Calculated properties

crystal & space group & system & theory & calculated lowest direct bandgap [eV] \\
\hline
CaThI6 & C2/m & sheet, 3 layers & HISS+SOC & 3.731 \\